First-principles data

Q: What does PET-OMAD-S (machine-learned potential) give for In2PAs (P-4m2)?
A: The ΔE vs. R3m order is -1.634 meV/atom.

Task: estimate the rigid-ion Morse (force field) result for Mg4Zn3O7 (R-3m) (R-3m order with 29% unlike pairs).
Answer: ΔE vs. R3m order -0.001 meV/atom